DFT results

| formula | symmetry | case | theory | remark | result |
|---|---|---|---|---|---|
| ordered W0.5Mo0.5Se2 | P-6m2 | antisite Se on the Mo sublattice | r2SCAN+rVV10 with HSE06 band edges | further charges may be stable | zero-phonon line for electron capture in charge state 0 0.72 eV; reorganisation energy λ for electron capture by a centre of charge 0 0.05 eV; luminescence band maximum for radiative capture of an electron by the defect with charge 0 0.68 eV; emission bandwidth at room temperature for electron capture by a center of charge 0 0.12 eV |
| gurimite (barium orthovanadate) | - | substitutional Mo impurity at the vanadium site | r2SCAN with HSE06 band edges | - | ZPL position for hole capture by a center of charge 0 4.44 eV; lattice reorganization energy λ (h⁺ capture, initial q = 0) 1.33 eV; average vibrational quantum for hole capture by a center of charge 0 75 meV; lower limit of the Huang-Rhys parameter for hole capture at q = 0 17.7; classical nonradiative hole-trapping barrier (defect charge 0 before capture) 1.82 eV; free-to-bound emission peak (radiative hole capture, initial q = 0) 3.11 eV |